Within DFT (r2SCAN), AlCuMg [#74] (under 10 GPa pressure) (remark: without LO-TO splitting) is found to have a highest Γ-point phonon frequency of 512 1/cm.